Simulation summary

LAK on r2SCAN geometries run on InGaZnO4 with an amorphous structure, Ga atom (bonded to 4 O; 2.42 Å from the defect) at interstitial H (charge -1; as a hydroxyl; nearest metals Ga at 2.4 Å, In at 2.6 Å, Ga at 2.7 Å, Zn at 2.8 Å and In at 3.3 Å) (remark: such values missed their lab check; a learned potential made the glass; it may ionize in a larger cell; metals trap two of the electrons, and in HSE06 such forms are almost never as stable as charge +1) finished: quadrupole coupling C_Q of ⁷¹Ga = -19.7 MHz
r2SCAN+rVV10 run on amorphous Al2SiO5, reaction Si-O + H2O → Si-OH + H-O of one molecule with one Si-O bond, at one 1.61 Å bond picked as typical, with the attacked Si bonded to 4 O, and the leaving O to 2 Si at an angle of 144° to the bond (remark: barely checked against measurements; a learned potential made the glass; other bonds change too; probably about 0.2 eV too low, to judge by coupled cluster on molecules; the search is unsure in glasses with a metal; the highest of 2 saddles; a higher saddle may lie on the way) finished: transition-state energy (relative to the free gas and the empty glass) = 1.21 eV
ωB97M-V/SMD//B3LYP-D4 run on Si–N bond-breaking step in wet etching of silicon nitride by aqueous H3PO4 (SiF-NH at one corner of a Si4(NH)6 cage cluster, H at the others), associative pathway, 3 additional explicit waters, etchant concentration 1 mol/L (remark: this method missed its lab check; the change with temperature is unreliable; ωB97M-V's Si-N barriers are far below those from measured etch rates) finished: Gibbs energy barrier at 80 °C (largest rise from the reactants or any minimum reached first) = 35.6 kJ/mol, log10 of the Eyring rate per bond in s⁻¹ (80 °C, 1 mol/L of etchant) = 7.6, Gibbs energy barrier at 160 °C (largest rise from the reactants or any minimum reached first) = 51.2 kJ/mol, log10 of the Eyring rate per bond in s⁻¹ (160 °C, 1 mol/L of etchant) = 6.8
PBEsol ΔSCF on r2SCAN geometries run on metal–insulator–metal stack of o-Hf0.5Zr0.5O2 with W(001) as both electrodes, W atom (bonded to 13 W at 2.66 to 3.27 Å and 1 Zr at 3.58 Å; 1.5 Å into the electrode from the electrode's outer plane that the polarization points away from) in a stack (remark: atoms' shifts narrowly missed their lab check; one small model of the interface) finished: core-level W 4f7/2 binding energy (from the Fermi level, calibrated to one measured line) = 31.06 eV, core-level W 4f binding-energy shift (relative to the mean line inside the electrode) = 0.03 eV, initial-state part of the W 4f shift (relative to the mean line inside the electrode) = -0.02 eV, final-state (screening) part of the W 4f shift (relative to the mean line inside the electrode) = 0.05 eV